DFT results

Crystal & Case & Theory & Remark & Energy relative to rutile [meV per formula unit] \\
\hline
anatase TiO2 with 1 In for Ti and 1 Sb for Ti in 16 formula units & lowest arrangement found, stress-free & DFT (LDA) & the same calculation in r2SCAN+rVV10 missed its lab check; the rutile cell can't hold a distortion that may lower it; these methods wrongly put other TiO2 phases below rutile & 4.4 \\
α-PbO2-type TiO2 with 1 Sc for Ti and 1 P for Ti in 16 formula units & lowest arrangement found, stress-free & r2SCAN+rVV10 & this method missed its lab check; these methods wrongly put other TiO2 phases below rutile; the α-PbO2-type cell's phonons weren't tested & -42.5 \\
anatase TiO2 with 1 Mg for Ti and 1 W for Ti in 16 formula units & lowest arrangement found, stress-free & DFT (LDA) & the same calculation in r2SCAN+rVV10 missed its lab check; these methods wrongly put other TiO2 phases below rutile & 1.9 \\
anatase cell of 16 TiO2 units with 3 Ta and 1 Li occupying Ti positions & relaxed to zero stress, lowest-energy configuration sampled & r2SCAN+rVV10 & this method missed its lab check; the rutile cell can't hold a distortion that may lower it; these methods wrongly put other TiO2 phases below rutile & 22.8 \\
anatase TiO2 with 1 Sb for Ti and 1 N for O in 16 formula units & lowest arrangement found, stress-free & DFT (LDA) & the same calculation in r2SCAN+rVV10 missed its lab check; these methods wrongly put other TiO2 phases below rutile & -18.3 \\